Simulation summary

| crystal | symmetry | method | result |
|---|---|---|---|
| Hg3AsSeI | P3 | r²SCAN+rVV10 | heat of formation -0.18 eV/atom |
| Ca3FeRhO6 | R-3c | DFT-r2SCAN | largest local moment 3.84 Bohr magnetons; saturation magnetisation μ_0M_s 0.00 T; energy gain of the FM state over the most stable alternative spin configuration -2 meV per magnetic atom |
| CrSCl | Pbcm | r²SCAN+rVV10 | ρ_calc 3.44 g/cm3; cohesive energy 3.93 eV/atom |
| SrMn2P2 | P-3m1 | r²SCAN+rVV10 | magnetization M 0.00 Bohr magnetons per atom |